formula & symmetry & system & method & result \\
\hline
Ti-Mo-Al compound TiMo6Al & Pm-3, No. 200 & Al-site Zn (Zn_Al), sublattice concentration 1/4 & r2SCAN meta-GGA & density of electronic states g(E) within roughly 0.4 eV on either side of the Fermi level 0.625 states/eV per atom \\
yttrium copper phosphide YCu4P2 & P42/mnm, No. 136 & - & N12 & density of electronic states g(E) within roughly 0.4 eV on either side of the Fermi level 0.248 states/eV per atom \\
La-Pd-Sn compound LaPdSn & Pnma, No. 62 & - & HSE06 hybrid DFT & density of electronic states g(E) within roughly 0.4 eV on either side of the Fermi level 0.566 states/eV per atom \\
niobium boride Nb2B & Pnnm, No. 58 & - & DFT (PBEsol) & density of electronic states g(E) within roughly 0.4 eV on either side of the Fermi level 0.748 states/eV per atom \\
Mg-Y-Rh-Ni compound Mg3YRhNi7 & Cm, No. 8 & Mg-site Ca (Ca_Mg) (next to 1 Mg, 9 Ni, 3 Rh and 3 Y), sublattice concentration 1/9 & optB88-vdW & density of electronic states g(E) within roughly 0.4 eV on either side of the Fermi level 0.912 states/eV per atom \\
Ta-Ru-Al compound TaRu6Al5 & Cmmm, No. 65 & neutral Ru vacancy defect (Vac_Ru) (next to 7 Al, 6 Ru and 1 Ta), 36-atom supercell & r2SCAN+SOC & density of electronic states g(E) within roughly 0.4 eV on either side of the Fermi level 0.593 states/eV per atom \\
Sn2FeSr2BaO9 & P-3m1, No. 164 & - & PBEsol+SOC & density of electronic states g(E) within roughly 0.4 eV on either side of the Fermi level 0.214 states/eV per atom; largest local spin magnetic moment μ_spin 3.189 μ_B; largest orbital moment magnitude on any atom 0.009 μ_B \\
Nb-Mo compound NbMo7 & R-3m, No. 166 & neutral Mo vacancy defect (Vac_Mo) (site 3 of 3), 32-atom supercell & DFT (PBEsol) & density of electronic states g(E) within roughly 0.4 eV on either side of the Fermi level 0.630 states/eV per atom \\